crystal; space group; system; functional; remark; result; experiment
rock-salt TaC; Fm-3m; -; DFT (r2SCAN); without LO-TO splitting; top optical phonon 535 cm-1; -
BeZn3S4; R3m, #160; -; DFT-PBEsol; -; volume 18.0 Å³/atom; -
ordered Ta0.5Nb0.5VO5; Pm, #6; -; PET-OMAD-S (machine-learned potential); -; volume 12.9 Å³/atom; -
L10 CoNi; -; at 10 GPa; DFT-PBEsol; -; net moment 1.16 μB/atom; Co0.5Ni0.5 (alloy, fcc, Fm-3m) at ambient pressure: saturation moment per atom 1.173 μB (298 K)
BaCrAlO4; C2; -; PBE+U; -; net moment 0.43 μB/atom; -
Sn4Se5S3; Cm; -1% uniaxial strain along [100]; r2SCAN+D3(BJ); -; mean electron mass 0.34 m_e; -
CuAu-I ordered In0.5Ga0.5As; P-4m2, #115; +3% uniaxial strain along [110]; PET-OMat-S (machine-learned potential); -; volume 27.0 Å³/atom; -
CoCuAl4; P4/mmm, #123; -; DFT-PBEsol; -; "density 4.192 g/cm³; mean distance to the nearest neighbour 2.444 Å; lattice constant a 4.131 Å; lattice constant c 5.348 Å; mean distance from the Co site to its 10 nearest neighbours 2.484 Å"; -